Simulation summary

[r²SCAN-D4//ωB97X-D3(BJ)] fragmentation of gaseous Al(GeH3)Cl2 into AlCl2 and GeH3⁻ upon electron capture (remark: not checked against measurements): thermodynamic energy threshold E_thr at 0 K = 1.20 eV
[r²SCAN+rVV10] isolated slab with 8 metal-atom layers built from bulk P42/nmc ZrO2 in the (112) orientation, indexed on a 3.6 × 3.6 × 5.2 Å cell, with 3 HCl taken up on each face per 37 Å² cell (remark: not checked against measurements; it may have no barrier to the lower form; only metastable): effective coordination number (ECoN) of cation layer 1, counted from the surface (average of the two surfaces) = 6.3, effective coordination number (ECoN) of cation layer 2, counted from the surface (average of the two surfaces) = 6.5, effective coordination number (ECoN) of cation layer 3, counted from the surface (average of the two surfaces) = 6.1, effective coordination number (ECoN) of cation layer 4, counted from the surface (average of the two surfaces) = 6.4
[GGA-PBEsol] Si2W [I4/mmm, tetragonal], boron atoms randomly occupying silicon lattice sites, 5.8 per 100 lattice sites, or 9% of the Si sites: RMS atomic displacement from lattice sites = 0.06 angstrom, largest principal strain against the perfect crystal at equal volume (in any cell, uncertain by up to 2 points) = 0.7 %
[harmonic transition-state theory on rev-vdW-DF2] reaction MoCp(NH)* + H* → Mo(NH)* + CpH* on Mo/N-terminated β-Mo2N(001) (remark: this method missed its lab check on barriers; the saddle is only one stage's, and another may be higher; the barrier may be too low, as DFT didn't follow the whole path; DFT didn't follow the whole path; the saddle is mainly another motion than the bond's breaking): log10 of the forward reaction rate per site in s⁻¹ at unit coverages and 200 °C = -13.4, log10 of the forward reaction rate per site in s⁻¹ at unit coverages and 300 °C = -8.8, log10 of the forward reaction rate per site in s⁻¹ at unit coverages and 400 °C = -5.5